Calculated properties

Compound  Symmetry  System  Theory  Remark  Result
kesterite Cu2ZnGeTe4  -  Sn_Zn, 1 of 4 replaced  DFT (r2SCAN)  -  calculated widest DOS gap near the Fermi level E_F 0.324 eV; calculated gap between the highest occupied and lowest unoccupied levels 0.000 eV
Na2Cu2ZrS4  C2/m  (010) surface, 5.5 Å film  HSE12s  -  ionization potential 4.49 eV
K2LaRuO6  Fm-3m  neutral K vacancy, 30-atom cell  DFT (r2SCAN)  -  D(E) averaged from about 0.4 eV below to about 0.4 eV above E_F 0.449 states/eV per atom
Ag2SnS2Se  Cmc2_1, no. 36  -  DFT (r2SCAN)  -  calculated minimum direct band gap 0.459 eV
hexagonal diamond Si  P6_3/mmc, no. 194  Co_Si, 1 of 36 replaced  TASK  doubtful  net magnetic moment of the simulation cell (spin only) 1 Bohr magnetons; maximum spin magnetic moment on a single atom 0.997 Bohr magnetons
SrGa2Te4  Cccm, no. 66  Ba_Sr, 1 of 4 replaced  DFT (PBEsol)  -  substitution energy E_sub -0.27 eV
Co5Pt7  Cm, no. 8  -  DFT (r2SCAN)  -  D(E) averaged from about 0.4 eV below to about 0.4 eV above E_F 0.748 states/eV per atom; spin polarisation in the vicinity of the Fermi level -43.52 %; maximum spin magnetic moment on a single atom 2.241 Bohr magnetons
Ba3Pt7B2  C2/m, no. 12  C_B, 1 of 6 replaced  r²SCAN+SOC  -  D(E) averaged from about 0.4 eV below to about 0.4 eV above E_F 0.314 states/eV per atom
SnAu2F8  P-1, no. 2  -  HSE06+D3(BJ)  -  calculated minimum direct band gap 3.146 eV
monoclinic Ba2BiTaO6  -  Nb_Bi, 1 of 4 replaced  HLE17  -  net magnetic moment of the simulation cell (spin only) 1.999 Bohr magnetons; maximum spin magnetic moment on a single atom 1.397 Bohr magnetons
ScZr4Cu  P4/mmm, no. 123  -  DFT (PBEsol)  -  D(E) averaged from about 0.2 eV below to about 0.2 eV above E_F 1.152 states/eV per atom
orthorhombic MgGeN2  -  Si_N (site 2 of 2), 1 of 16 replaced  MS2  doubtful: it includes the strain energy of another functional's geometry  substitution energy E_sub 4.82 eV
NaLiZnO2(100) surface  C2/m, no. 12  thickness t = 10.5 Å  SCAN+rVV10  -  electron affinity χ 1.93 eV
SrGa3Al4  P4/mmm, no. 123  Si_Al, 1 of 16 replaced  r²SCAN-L  -  D(E) averaged from about 0.4 eV below to about 0.4 eV above E_F 0.268 states/eV per atom
La3Ni3Ge2  Cmcm  -  DFT (r2SCAN)  -  volume 22.2 Å³/atom
Pd5PtB4  C2, no. 5  -  DFT (PBEsol)  -  D(E) averaged from about 0.4 eV below to about 0.4 eV above E_F 0.156 states/eV per atom; G_VRH 64.74 GPa; Young's modulus (Voigt–Reuss–Hill average) 175.3 GPa; maximum zone-centre phonon frequency ω_max of the modelled cell 616.6 cm⁻¹; formation energy referenced to the R-3c phases of Pt3B2 and Pd3B2 -8.444 meV atom⁻¹; Poisson's ratio from the Hill-averaged bulk and shear moduli 0.354